Simulation summary

| Crystal | Case | Theory | Remark | ²H quadrupole coupling C_Q (eQV_zz/h) [MHz] | Electric field gradient asymmetry parameter |
|---|---|---|---|---|---|
| amorphous InGaZnO<sub>4</sub> quenched at 3 K/ps | H atom (neighbours Zn at 1.78 Å (which has 3 O), In at 1.93 Å (5 O), Zn at 2.16 Å (4 O); nearest O at 2.55 and 2.56 Å) at an O vacancy holding one H (charge -1; as H on metal; the missing O was bonded to 2 In, 1 Ga and 1 Zn; nearest metals Zn at 1.7 Å, Ga at 1.7 Å, In at 2.0 Å, In at 2.3 Å and Zn at 3.2 Å) | HSE06 on r2SCAN geometries | such values missed their lab check, which had only other elements; a learned potential made the glass; it may ionize in a larger cell; metals trap two of the electrons, and in HSE06 such forms are almost never as stable as charge +1 | 0.055 | 0.23 |